Computed values

Task: estimate the RPBE result for ordered Mg0.8Zn0.2O(001) surface (Immm, No. 71) (22.4 Å thick film) (remark: doubtful: it includes the strain energy of another functional's geometry).
Answer: surface formation energy 2.2 J/m2

Q: What does WC give for the (111) surface of L12 Cu3Au (Pm-3m) (8.6 Å film) (remark: doubtful: the k-mesh, or the interpolation on it, may be too coarse)?
A: The work function Φ is 5.1 eV.

Task: estimate the GGA-PBE result for SrCaPb2Ti4O12 (I4/mmm, No. 139).
Answer: formation energy from the elements -2.7 eV per atom

Q: What does r²SCAN give for a neutral B-on-Al antisite (site 2 of 3) in Al3B5N8 (Cm) (32-atom cell, from the pure elements)?
A: The ΔE_f is 0.1 eV.

Q: What does rev-vdW-DF2 give for a sheet of PbSnO2 (Imma) (2 layers)?
A: The cleaving energy is 0.3 J/m2.

Q: What does SevenNet-l3i5 (machine-learned potential) give for Na2ZnGeO4 (C2/m, No. 12)?
A: The formation energy from the elements is -1.6 eV per atom.

Task: estimate the EAM (force field) result for AgCu2Al3 (P2/m) (remark: doubtful: it relaxed to a cell whose proportions differ from the given one's by over 8%).
Answer: compression modulus 117 GPa

Task: estimate the PET-OMat-S (machine-learned potential) result for ordered PbSe0.5Te0.5 (P-1, No. 2).
Answer: average volume per atom 33 Å³/atom

Q: What does GGA-PBE give for CuAu-ordered Al0.5Ga0.5N?
A: The calculated band gap E_g is 2.7 eV.

Q: What does PET-MAD-S 1.6+D3(BJ) (machine-learned potential) give for a sheet of Cu2WS2Se2 (Fmm2) (1 layer)?
A: The cleaving energy is 0.4 J/m2.

Task: estimate the HSEsol result for a (110) film of ZnO (about 9 Å thick, with Mg for the outermost Zn).
Answer: ionisation energy 5.4 eV

Task: estimate the GGA-PBE result for the (10-10) surface of Pb3SeTe2 (P-3m1) (7.9 Å film).
Answer: EA 4.0 eV

Q: What does GGA-PBEsol give for a neutral Te vacancy (next to 3 Bi and 3 Sn) in a sheet of SnBiSbTe4 (28-atom cell, from the pure elements) (remark: doubtful: it includes the strain energy of another functional's geometry)?
A: The ΔE_f is 2.1 eV.

Task: estimate the MACE-MPA-0 (machine-learned potential) result for Al3AsP2O12 (C2, No. 5).
Answer: formation energy from the elements -2.6 eV per atom

Task: estimate the GGA-PBE result for NbMoN2 (P6_3/mmc, No. 194).
Answer: DOS within ~0.4 eV of E_F 0.319 states/eV per atom

Q: What does PET-OMat-S (machine-learned potential) give for the Bi_Si defect in MgSiTe3 (R3m, No. 160) (substituted fraction x = 1/7) (remark: doubtful: it includes the strain energy of another functional's geometry)?
A: The substitution energy E_sub is -0.2 eV.

Task: estimate the DFT-LDA result for an atomically thin sheet of Sn2SSe2Te (Pm, No. 6) (2-layer slab) (remark: doubtful).
Answer: work function Φ 5.7 eV

Q: What does r²SCAN give for the Li_In[0] defect in chalcopyrite LiInTe2 (I-42d, No. 122) (supercell size: 32 atoms)?
A: The average outward breathing displacement of the defect's nearest neighbours is -0.032 Å and the displacement d_max of the most displaced host atom is 0.076 Å.

Task: estimate the r²SCAN result for an atomically thin sheet of MoSeTe (P-3m1, No. 164) (2-layer slab).
Answer: ionisation energy 4.3 eV

Task: estimate the r²SCAN result for the V_Ni[0] defect (site 2 of 3) in Fe3CoNi8 (Cmmm, No. 65) (24-atom supercell, referenced to the pure elements) (remark: doubtful: it includes the strain energy of another functional's geometry).
Answer: ΔE_f 2.0 eV

Task: estimate the GGA-PBEsol result for MgSnO2 (P2_1/m, No. 11).
Answer: smallest interatomic separation 1.994 Å

As measured, the (110) surface of TiC (Fm-3m) has a work function of 3.7 eV ((110) face).
Task: estimate the GGA-PBE result for cubic TiC(110) surface (15.3 Å thick film).
Answer: work function Φ 3.9 eV

As measured, SnS (Pnma) has an electron affinity of 3.65 eV (single crystal, 300 K, XPS and IPES).
Q: What does DFT-LDA give for the (010) surface of SnS (Pnma) (8.0 Å film)?
A: The EA is 4.3 eV.

Q: What does GGA-PBEsol give for In2Ga4ScAlO12 (P1, No. 1) (remark: doubtful)?
A: The orientationally averaged effective hole mass (harmonic average) is 3.687 m_0.